[r2SCAN+rVV10] (Mg, Nb) co-doped BaZrO₃ perovskite (1 Mg and 2 Nb on Zr sites per 8 f.u.), lowest arrangement found, stress-free, space group P4/m (remark: not checked against measurements; its symmetry isn't settled): average bond length d_av of Ba = 2.934 Å, d_min of Ba bonds = 2.856 Å, effective co-ordination number of barium = 11.9, maximum atomic displacement of Ba relative to its ideal position = 0.09 Å, average bond length d_av of Mg = 2.140 Å, d_min of Mg bonds = 2.064 Å